Simulation summary

rhombohedral BiFeO3 (space group R3c) / DFT-PBEsol / hole eff. mass (directional harmonic avg.): 2.920 m₀ / maximum local spin moment: 3.456 μB [experiment: ordered moment = 3.7 μB (perovskite, for Fe, neutron diffraction)]
CrTaS4 (space group P-6m2), keeping the CrTaSe4 lattice / rev-vdW-DF2 / DOS near E_F (about ±0.2 eV): 0.578 states/eV per atom / spin polarization near the Fermi level: 9.60 % / maximum local spin moment: 0.139 μB